Simulation summary

compound; symmetry; case; lab value; functional; result
fluorite-type ScH2; -; -; -; linear response in r²SCAN; λe-ph 0.31
K2Mg(CO3)2; R-3m; -; density = 2.671 g/cm³ (single crystal); DFT (r2SCAN); "theoretical density 2.80 g/cm³; signed distance to the hull of all other phases (positive above) -12 meV/atom; atomisation energy per atom 5.30 eV/atom"
Tl3GaF6; Fm-3m; -; -; DFT (r2SCAN); "ε_inf 3.15; min. optical phonon freq. (Γ point) -87 cm⁻¹; maximum zone-center phonon frequency with LO-TO splitting 547 cm⁻¹"
RbScO2; P6_3/mmc; -; -; DFT (r2SCAN); E_form -2.94 eV/atom
LiGaGe-type LiZnSb; -; -; -; hybrid DFT (HSE06); calculated Eg^dir 1.06 eV
K4BeBi2; R-3m; temperature: 300; -; Boltzmann equation in r²SCAN+rVV10; direction-averaged lattice thermal conductivity κL at 300 K from dispersion-corrected r2SCAN 0.93 W/m·K
scheelite CaWO4; -; -; -; DFT (r2SCAN); magnetic moment per atom 0.00 μB/atom
CsPbI3; Cmcm; -; -; r²SCAN+rVV10; "hole effective mass in the heaviest direction 0.87 m_e; energy separation between the highest and second-highest valence bands at the VBM k-point 0.37 eV; closest approach in energy of the next band to the lowest conduction band in the vicinity of the CBM 0.01 eV; minimum splitting between the top two valence bands near the VBM 0.27 eV"
RbInO2; R-3m; -; -; DFT (r2SCAN); average electron effective mass 0.31 m_e
CuZn3; P63/mmc; -; -; DFT (r2SCAN); atomic volume 13.1 Å³ per atom
cubic CaZrF6; -; -; -; DFT (r2SCAN); E_form -4.11 eV/atom
YAgCdP2; P3m1; -; -; BEEF-vdW; theoretical density 5.76 g/cm³